Calculated properties

Calculations on tetragonal Nb<sub>3</sub>Hf<sub>2</sub>C<sub>2</sub> (I4/mmm) with r2SCAN yield a shear elastic modulus of 95 GPa and a modulus of elasticity of 246 GPa.